{"compound": "Ga2CdSe4", "space_group": "I-4, #82", "system": "fixed CdGa2S4 cell", "method": "DFT (PBEsol)", "calculated band gap [eV]": 1.48, "lab value": "unstrained Ga2CdSe4 (defect chalcopyrite, I-4): band gap 2.43 eV (298 K)"}
{"compound": "germanane (GeH)", "space_group": "P-3m1, #164", "method": "r2SCAN+rVV10", "remark": "doubtful: two programs disagree under rev-vdW-DF2", "volume [Å³/atom]": 17.0}
{"compound": "HgCd3Te4", "space_group": "Cm, #8", "system": "-0.5% (010) biaxial strain", "method": "Stillinger-Weber (force field)", "volume [Å³/atom]": 33.7}
{"compound": "Si4GeSn3", "space_group": "R3m, #160", "method": "PET-MAD-S 1.6 (machine-learned potential)", "formation energy [eV/atom]": 0.17}